Crystal & Space group & Case & Functional & Remark & Result \\
\hline
O/Nb(100) (single adatom) & - & - & PBEsol & not checked against measurements & adsorption energy from the free atom (negative if bound) -8.456 eV \\
amorphous indium gallium zinc oxide with an atomic ratio of In:Ga:Zn = 2:1:3 & - & In atom (bonded to 5 O; to 6 O without the defect; 2.37 Å from the defect) at an O vacancy holding one H (charge +1; as H on metal; the missing O was bonded to 2 In and 2 Zn; nearest metals Zn at 2.0 Å, In at 2.1 Å, In at 2.4 Å, Zn at 2.5 Å and Zn at 3.5 Å) & r²SCAN & not checked against measurements; a learned potential made the glass; without the cell's charged background, about 0.2 eV higher per unit of positive charge; with the core hole its sign may differ & initial-state In 1s binding-energy shift (relative to its element's mean in the defect-free film) 0.44 eV; initial-state In 1s binding-energy shift (relative to the same atom without the defect) 0.47 eV \\
wurtzite AlN & P63mc & Zn on Al's site next to Zn on Al's site, charge 0, spin 1, about Cs symmetry, nucleus: Zn with 4 N at 1.97 to 2.20 Å, part of the defect, 2.2 Å from the atom with the most spin & r2SCAN on HSE06 geometries & sensitive to the k-mesh; the isotropic part lacks core polarization & isotropic ⁶⁷Zn hyperfine coupling a -23.0 MHz; axial ⁶⁷Zn hyperfine coupling b (A∥ = a + 2b) 4.63 MHz \\
free-standing (001) slab of monoclinic (P21/c) Hf$_{0.5}$Zr$_{0.5}$O$_2$ with 6 cation layers & - & 2×1 cell with Hf and Zr in alternating planes, unpassivated surfaces, 2 Gd replacing Hf and 1 O vacancy per 53-Å² cell, dopants in the outer cation layer at the side with the lower vacuum level before doping & r2SCAN+rVV10 & not checked against measurements & mean change on doping in the bond vectors of cation layer 1 (counted from the face with the higher vacuum level before doping) 0.02 Å; mean change on doping in the bond vectors of cation layer 2 (counted from the face with the higher vacuum level before doping) 0.02 Å; mean change on doping in the bond vectors of cation layer 3 (counted from the face with the higher vacuum level before doping) 0.03 Å; mean change on doping in the bond vectors of cation layer 4 (counted from the face with the higher vacuum level before doping) 0.07 Å; mean change on doping in the bond vectors of cation layer 5 (counted from the face with the higher vacuum level before doping) 0.18 Å; mean change on doping in the bond vectors of cation layer 6 (counted from the face with the higher vacuum level before doping) 0.68 Å \\